| Crystal | Space group | System | Functional | Calculated bandgap energy [eV] | experiment |
|---|---|---|---|---|---|
| Fe₄O₅ | Cmcm | - | r2SCAN0 | 0.00 | - |
| zinc blende BeSe | - | on the r2SCAN structure | GLLB-SC | 4.24 | band gap = 4.0 eV |